Calculated properties

1. ScSbO4 [I4_1md], point defect V_Sc^{0}, 24-atom supercell, referenced to the pure elements: PET-OMat-S (machine-learned potential) ΔE_f 14.05 eV
2. AuCu3Sn2Bi2 [P3m1]: r2SCAN+rVV10 D(E) averaged from about 0.4 eV below to about 0.4 eV above E_F 0.396 states/eV per atom